First-principles data

At the PET-OMAD-S (machine-learned potential) level, Zn2Hg2S3Se (P3m1) shows an elastic stiffness coefficient c44 of 19.54 GPa, a ν_H of 0.346, a v_L (polycrystal) of 3.731 km s⁻¹, a shear sound speed (polycrystalline) of 1.810 km s⁻¹ and an elastic Debye temperature θ_D of 213.2 K.
At the PET-OMat-S (machine-learned potential) level, In6Ag3Cu2Co (P2/m) (remark: without LO-TO splitting) shows a highest phonon wavenumber at q = 0 (without LO–TO splitting) of 210 cm⁻¹.